{"formula": "V2H", "sg": "C2/m", "case": "r2SCAN structure, axes b < a < c", "xc": "HSE", "remark": "the lattice has imaginary phonons at 295 K in one or more functionals", "mean Fermi velocity vF [×10⁵ m/s]": 5.59}
{"formula": "bare NiO(100) surface", "case": "etch step *Ni + *OH + HBr(g) → *Ni-Br + H2O(g) (HBr turning OH into H2O; once the site has reacted with 1 HBr), surface area of 1.38 nm² per cell", "xc": "transition-state theory on r2SCAN+rVV10", "remark": "not checked against measurements; a barrierless path may exist; no Hubbard U", "log10 of the gas-surface reaction rate per open site in s⁻¹ at 1 Torr and 250 °C, gas phase as the initial state": 2.8, "log10 of the gas-surface reaction rate per open site in s⁻¹ at 1 Torr and 600 °C, gas phase as the initial state": 2.9, "log10 of the rate coefficient in s⁻¹ for crossing the activation barrier from the adsorbed state, 25 °C": 1.2, "log10 of the rate coefficient in s⁻¹ for crossing the activation barrier from the adsorbed state, 250 °C": 6.3, "log10 of the rate coefficient in s⁻¹ for crossing the activation barrier from the adsorbed state, 600 °C": 9.0}